According to PBEsol on r2SCAN geometries, vacancy-mediated migration of Sb in titanium silicide Ti$_5$Si$_3$ (space group P6$_3$/mcm) (initial configuration Sb on Ti site plus V(Ti), ground-state pair has Sb shifted to the Si site) (remark: the same calculation in r2SCAN missed its lab check; an upper bound) has an extrinsic diffusion activation energy (fixed vacancy concentration) of 1.99 eV. According to PBEsol on r2SCAN geometries, vacancy-mediated migration of Ti in intermetallic AuAl$_2$ (space group Fm$\bar{3}$m) (substituting for Al, as a complex with a vacant Al site) (remark: the same calculation in r2SCAN missed its lab check) has an extrinsic diffusion activation energy (fixed vacancy concentration) of 1.01 eV. According to RPBE on r2SCAN geometries, vacancy-mediated migration of Ni in vanadium aluminum carbide V$_2$AlC (space group P6$_3$/mmc) (substituting for Al, as a complex with a vacant Al site) (remark: the same calculation in r2SCAN missed its lab check) has an extrinsic diffusion activation energy (fixed vacancy concentration) of 0.90 eV. According to DFT-r2SCAN, vacancy-mediated migration of Rh in titanium aluminum nitride Ti$_2$AlN (space group P6$_3$/mmc) (substituting for Al, as a complex with a vacant Al site) (remark: this method missed its lab check) has an extrinsic diffusion activation energy (fixed vacancy concentration) of 0.86 eV. According to DFT-r2SCAN, vacancy-mediated migration of In in intermetallic RhAl (space group Pm$\bar{3}$m) (substituting for Al, as a complex with a vacant Al site) (remark: this method missed its lab check) has an extrinsic diffusion activation energy (fixed vacancy concentration) of 2.08 eV. According to PBEsol on r2SCAN geometries, vacancy-mediated migration of Ca in titanium silicide TiSi$_2$ (space group Cmcm) (on the Si site, paired with a V_Si, axes a < c < b) (remark: the same calculation in r2SCAN missed its lab check) has an extrinsic diffusion activation energy (fixed vacancy concentration) of 0.41 eV.